Within r2SCAN+rVV10, the reaction C7H18NO2Si* → C3H8N* + C4H10O2Si* at a full inhibitor layer of (3-aminopropyl)triethoxysilane (bound by APTES → SiC7H18NO2* + C2H5O*; 1.3 per nm²) on clean W(110) (1.48 nm² surface unit cell) (remark: this method missed its lab check on layers' densities and losses) is found to have an energy barrier of 0.78 eV.